Simulation summary

GGA-PBEsol predicts that rhombohedral YAsO3 (R3m, No. 160) (cell parameters taken from InAsO3) has a computed bandgap energy of 4.11 eV.
r²SCAN predicts that monoclinic TiTa4Mo (C2/m, No. 12) (uniaxial [100] strain of +0.75%) has a longest Mo bond length in the first coordination shell of 2.806 Å and an average strain perpendicular to the loading direction of -0.261 %.